[HSE06] baddeleyite (zirconium dioxide), defect pair of a Si-on-Zr substitution and a Sr-on-Zr substitution (Si_Zr–Sr_Zr), charge -1, spin 1/2, about C1 symmetry, nucleus: Sr with 8 O at 2.27 to 3.05 Å, part of the defect, 4.59 Å from the atom with the most spin (remark: this charge is never the stable one; the isotropic part lacks core polarization): ⁸⁷Sr Fermi contact constant a = -2.99 MHz, axial hyperfine constant b(⁸⁷Sr) (with A∥ = a + 2b) = -1.36 MHz
[HSE06] ordered Hf₀.₅Zr₀.₅O₂ (Pc), defect pair of a F-on-O substitution and a Sr-on-Hf substitution (F_O–Sr_Hf), polar orthorhombic phase, Hf and Zr in alternate (001) planes, charge 0, spin 1/2, on the O site with 2 Hf and 1 Zr at a mean 2.11 Å, about C1 symmetry, nucleus: Sr with 1 F at 2.25 Å and 7 O at 2.31 to 3.13 Å, part of the defect, 4.67 Å from the atom with the most spin (remark: this charge is never the stable one; the defect's images may have set the spin's place; the isotropic part lacks core polarization): ⁸⁷Sr Fermi contact constant a = -4.19 MHz, axial hyperfine constant b(⁸⁷Sr) (with A∥ = a + 2b) = -2.54 MHz